* monoclinic InSbNb2O8 in C2: GGA-PBEsol (remark: doubtful: the cell and its end members may not have kept one structure) formation energy referenced to the C2/c phases of InNbO4 and SbNbO4 15.00 meV atom⁻¹